First-principles data

When NaTiO(AsO4) (space group Cc) is calculated with r2SCAN (remark: without LO-TO splitting), the highest phonon wavenumber at q = 0 (without LO–TO splitting) is 949 cm^-1.
We ran PBEsol on rhombohedral K$_2$Sn$_2$O$_3$ (space group R32) (remark: without LO-TO splitting) and found that its highest phonon wavenumber at q = 0 (without LO–TO splitting) is 676 cm^-1.